Q: What does ωB97M-V//ωB97X-D3(BJ) give for BCl3 + AlI3 → BCl2I + AlClI2 (gas-phase ligand exchange) (remark: not checked against measurements)?
A: The ΔH of reaction at 298 K is 18.3 kJ mol⁻¹, the Gibbs free energy of the products relative to the reactants at 100 °C and 1 bar is 9.8 kJ mol⁻¹, the Gibbs free energy of the products relative to the reactants at 200 °C and 1 bar is 7.3 kJ mol⁻¹, the Gibbs free energy of the products relative to the reactants at 300 °C and 1 bar is 4.6 kJ mol⁻¹ and the Gibbs free energy of the products relative to the reactants at 400 °C and 1 bar is 2.0 kJ mol⁻¹.

Task: estimate the LAK on r2SCAN geometries result for an O atom (bonded to 1 In, 1 Ga and 2 Zn; 2.92 Å from the defect) at an O vacancy (charge +2; the missing O was bonded to 1 Ga and 2 Zn; nearest metals Zn at 1.9 Å, Zn at 2.1 Å, Ga at 2.6 Å, Ga at 3.1 Å and Zn at 3.2 Å) in amorphous phase of In-Ga-Zn-O with 1:1:2 cation stoichiometry (remark: such values missed their lab check; a learned potential made the glass).
Answer: ¹⁷O QCC (C_Q) -3.60 MHz

Task: estimate the HSE06 result for a defect pair of aluminum replacing silicon and aluminum replacing silicon in alpha-quartz silicon(IV) oxide (charge -1, spin 1/2, about C1 symmetry).
Answer: summed spin population Σρ(Al) -0.01 electrons, summed spin population Σρ(O) 1.01 electrons and summed spin population Σρ(Si) 0.00 electrons

Task: estimate the RPBE//rev-vdW-DF2 result for N2H4 adsorbed on Mo(110) precovered with 8.0 O per nm² (1.12 nm² cell) (remark: the same calculation in rev-vdW-DF2 missed its lab check on clean surfaces).
Answer: Ead (negative = bound) -0.79 eV and E_ads − E_ads(clean surface), positive if weaker 0.13 eV